Simulation summary

With PET-MAD-S 1.6 (machine-learned potential), we obtain for ScAg₅F₈ (space group C2/m, #12) a cell volume per atom of 15.4 Å³ per atom.